Simulation summary

Task: estimate the r2SCAN+rVV10 result for SnLaNaTe₃ (Imm2).
Answer: density 5.47 g/cm³, energy above competing phases 26 meV/atom and cohesive energy 3.89 eV/atom

Task: estimate the r²SCAN result for Fe₂MnV (F-43m).
Answer: density 7.34 g/cm³, energy above competing phases 64 meV/atom, cohesive energy 4.36 eV/atom and states at Fermi level 0.64 per eV per atom

Task: estimate the r²SCAN result for AlSbO₄ (P-42₁m).
Answer: density 5.76 g/cm³, energy above competing phases 28 meV/atom and cohesive energy 5.20 eV/atom

Q: What does r2SCAN+rVV10 give for RhPt₃NaCs₂Te₆ (R-3m)?
A: The density is 7.34 g/cm³, the energy above competing phases is -9 meV/atom and the cohesive energy is 3.96 eV/atom.

Q: What does r2SCAN+rVV10 give for HgSr₂SbO₆ (C2/m)?
A: The density is 6.94 g/cm³, the energy above competing phases is 92 meV/atom and the cohesive energy is 4.44 eV/atom.

Q: What does r²SCAN give for Hg₃Sr₃Sb₄ (P2₁/m)?
A: The density is 6.94 g/cm³, the energy above competing phases is 25 meV/atom, the cohesive energy is 2.40 eV/atom and the states at Fermi level is 0.05 per eV per atom.

Q: What does r²SCAN give for Ga₅Pt (I4/mcm)?
A: The density is 8.78 g/cm³, the energy above competing phases is 25 meV/atom, the cohesive energy is 3.61 eV/atom and the states at Fermi level is 0.13 per eV per atom.

Q: What does GGA-PBEsol give for Nb₃Li₂O₆ (P6₃/mcm)?
A: The density is 5.61 g/cm³, the energy above competing phases is 25 meV/atom and the states at Fermi level is 0.21 per eV per atom.

Task: estimate the r2SCAN+U result for WZrO₅ (Pmmn).
Answer: density 6.23 g/cm³

Task: estimate the r²SCAN result for VAlBe₂O₆ (Cm).
Answer: density 3.77 g/cm³, energy above competing phases 153 meV/atom and cohesive energy 6.04 eV/atom

Q: What does r²SCAN give for Be₅Au₄Pd (P4/mmm)?
A: The density is 12.51 g/cm³, the energy above competing phases is 34 meV/atom, the cohesive energy is 3.87 eV/atom and the states at Fermi level is 0.26 per eV per atom.

Task: estimate the r2SCAN+rVV10 result for Pb2SnGeTe4 (Cm).
Answer: density 7.27 g/cm³, energy above competing phases 27 meV/atom and cohesive energy 3.27 eV/atom

Task: estimate the r²SCAN result for Be₅Cu₅Pt₂ (P4/nmm).
Answer: density 9.89 g/cm³, energy above competing phases 22 meV/atom, cohesive energy 4.48 eV/atom and states at Fermi level 0.29 per eV per atom

Q: What does r2SCAN+U give for Ni₅Sr₆O₁₅ (P321)?
A: The density is 5.48 g/cm³ and the energy above competing phases is 2 meV/atom.

Q: What does r²SCAN give for fluorite-type MnF₂?
A: The density is 4.50 g/cm³, the energy above competing phases is 34 meV/atom and the cohesive energy is 4.52 eV/atom.
Experimentally, MnF2 (P42/mnm) has a cohesive energy of 4.44 eV per atom (heats of formation). Experimentally, MnF2 (tetragonal, P42/mnm) has a density of 3.93 g/cm³.

Q: What does rev-vdW-DF2 give for PdS₂Cl₆ (P-1)?
A: The density is 2.80 g/cm³ and the energy above competing phases is 2 meV/atom.

Task: estimate the r²SCAN result for Ga₂Na₂SiP₄ (P-42₁m).
Answer: density 3.15 g/cm³, energy above competing phases 96 meV/atom and cohesive energy 3.32 eV/atom

Task: estimate the r²SCAN result for Cu6Zn6Al (Fmm2).
Answer: density 8.03 g/cm³, energy above competing phases 14 meV/atom, cohesive energy 2.89 eV/atom and states at Fermi level 0.15 per eV per atom

Task: estimate the r²SCAN result for Heusler SnNi₂Lu (Fm-3m).
Answer: density 10.67 g/cm³, energy above competing phases 46 meV/atom, cohesive energy 4.66 eV/atom and states at Fermi level 0.59 per eV per atom

Task: estimate the r2SCAN+rVV10 result for NaCaHgBi (F-43m).
Answer: density 7.15 g/cm³, energy above competing phases -23 meV/atom and cohesive energy 2.33 eV/atom

Task: estimate the r²SCAN result for PO₂ (R3m).
Answer: density 2.33 g/cm³, energy above competing phases 76 meV/atom and cohesive energy 4.92 eV/atom
In experiments on PO2 (phase not stated), the density is 2.54 g/cm³ (294 K, orthorhombic).

Q: What does r2SCAN+rVV10 give for orthorhombic GeS (Pnma)?
A: The density is 4.12 g/cm³, the energy above competing phases is 20 meV/atom and the cohesive energy is 3.85 eV/atom.
Measurements on it find a density of 4.2 g/cm³ (orthorhombic, B16 type) and a cohesive energy of 715 kJ/mol (heats of formation).

Q: What does r²SCAN give for Na₁₂Si₃N₈ (C2)?
A: The density is 2.46 g/cm³, the energy above competing phases is 101 meV/atom and the cohesive energy is 3.26 eV/atom.

Q: What does r²SCAN give for AlZr₃C₃ (P6₃/mmc)?
A: The density is 5.66 g/cm³, the energy above competing phases is 125 meV/atom, the cohesive energy is 6.98 eV/atom and the states at Fermi level is 0.26 per eV per atom.

Q: What does r²SCAN give for SrCs₃SiS₄I (C2/c)?
A: The density is 3.58 g/cm³, the energy above competing phases is 22 meV/atom and the cohesive energy is 3.79 eV/atom.

Q: What does GGA-PBEsol give for Ta2ZnC (P63/mmc)?
A: The density is 13.01 g/cm³, the energy above competing phases is 68 meV/atom and the states at Fermi level is 0.27 per eV per atom.

Q: What does r²SCAN give for Sr₂Al₂TiGeO₁₂B₂ (P-3)?
A: The density is 4.00 g/cm³, the energy above competing phases is 35 meV/atom and the cohesive energy is 6.26 eV/atom.

Task: estimate the r²SCAN result for IrNiFe₂TaTi₃As₄ (Cm).
Answer: density 8.87 g/cm³, energy above competing phases 47 meV/atom and cohesive energy 5.22 eV/atom

Q: What does rev-vdW-DF2 give for TaLaON₂ (Pna2₁)?
A: The density is 9.10 g/cm³ and the energy above competing phases is 9 meV/atom.

Task: estimate the r²SCAN result for Ni₃MnZr₂Sb₃ (Imm2).
Answer: density 7.73 g/cm³, energy above competing phases 14 meV/atom, cohesive energy 4.65 eV/atom and states at Fermi level 0.34 per eV per atom

Task: estimate the r2SCAN+rVV10 result for pyrite-type MgTe₂ (Pa-3).
Answer: density 5.31 g/cm³, energy above competing phases -27 meV/atom and cohesive energy 2.97 eV/atom

Q: What does r²SCAN give for GaMnRh₂ (Fm-3m)?
A: The density is 10.03 g/cm³, the energy above competing phases is -35 meV/atom and the states at Fermi level is 0.32 per eV per atom.